First-principles data

| formula | space group | case | method | remark | result |
|---|---|---|---|---|---|
| gaseous SiH(NiPr2) | - | name: (diisopropylamido)hydridosilicon | G0W0@ωB97X-D3(BJ)//ωB97X-D3(BJ) | - | binding energy of occupied level 13 (counted from the highest, with levels of like energy grouped) 16.1 eV; binding energy of occupied level 14 (counted from the highest, with levels of like energy grouped) 16.9 eV; binding energy of occupied level 15 (counted from the highest, with levels of like energy grouped) 18.9 eV |
| BN | F-43m | C on N's site next to interstitial H, charge -1, spin 1/2, about Cs symmetry, nucleus: B with 1 H at 1.39 Å, 2 N at 1.51 Å and 1 C at 1.52 Å, with the most spin | HSE06 | this charge is never the stable one; in a test radical the isotropic part was over 25% off the all-electron value | isotropic ¹¹B hyperfine coupling a 59.7 MHz; axial ¹¹B hyperfine coupling b (A∥ = a + 2b) 36.9 MHz |
| monoclinic HfO2 | P21/c | Nb on Hf's site next to interstitial H, charge -1, spin 1/2, about C1 symmetry, nucleus: Hf with 7 O at 2.07 to 2.26 Å, 3.5 Å from the atom with the most spin | PBEsol on HSE06 geometries | - | net spin on the atom (in its Voronoi cell) 0.010 electrons |
| wurtzite AlN | - | yttrium substitutional on aluminum (Y_Al), μ_tot(q = +1) = 1 μB, μ_tot(q = 0) = 0 μB | HISS | such values missed their lab check | vertical emission energy if radiative (electron capture at charge +1) 5.20 eV; vertical photoionization energy (hole release from charge +1) 1.42 eV |
| NH3 adsorbed on Ir(111) with a precoverage of 2.9 CH2CHCH2 nm⁻² | - | cell cross-section 1.03 nm^2 | rev-vdW-DF2 | this method missed its lab check on clean surfaces | adsorption energy (negative if bound) -0.80 eV; change in adsorption energy from the clean surface (positive if weaker) 0.51 eV |
| bare Co(0001) | - | ordered monolayer of the alkyne C12H5F17 (R-C≡CH → RCC* + ½ H2, R = 1H,1H,2H,2H-perfluorodecyl), 3.17 molecules per nm², 1 per cell | r2SCAN+rVV10 on rev-vdW-DF2 geometries | not checked against measurements | reaction energy per molecule (from the uncoated surface and the gas, negative if favourable) -3.06 eV; work function of the uncoated surface 5.11 eV |
| NbSi2 | P6222 | interstitial C next to a vacancy of Si | r2SCAN | not checked against measurements | formation energy relative to that of C on Si's site -0.16 eV; formation energy relative to that of C's most stable site (extreme Nb-rich limit, where a native defect costs no energy) 0.00 eV; formation energy relative to that of C's most stable site (extreme Si-rich limit, where a native defect costs no energy) 2.51 eV; formation energy relative to that of C's most stable site (chemical potentials midway between their two extremes) 0.52 eV |
| 4H-SiC | P6_3mc, no. 186 | silicon–magnesium complex (Si_C–Mg_Si), C(k) and Si(k) sites, spin moment 2 μB in the +2 charge state and 1 μB in the +1 charge state, with the +1 state in a metastable geometry | HISS | one charge is never the lowest (negative U); it has rearranged away from the named sites | mass-weighted displacement ΔQ between the charge states (+2/+1) 1.04 amu^½ Å; largest displacement of an atom between the charge states (+2/+1) 0.09 Å |